Calculated properties

When H-decorated O vacancy near the interface of amorphous Al₂O₃ on amorphous InGa₃Zn₂O₈ (2.0 angstroms inside the Al₂O₃ (amorphous) from interface 1) is calculated with hybrid DFT (HSE06) (remark: one site in one model; includes a wider rearrangement of the stack; an unsure charge correction; a lower structure may be missing; the passivant doesn't stay bonded at the defect; not checked against measurements), the binding energy (positive if bound) relative to interstitial H 4.1 Å into the amorphous Al2O3 (Fermi level at the VBM of amorphous InGa3Zn2O8) is 1.12 eV and the binding energy (positive if bound) relative to interstitial H 4.1 Å into the amorphous Al2O3 (Fermi level at the CBM of amorphous InGa3Zn2O8) is 1.12 eV.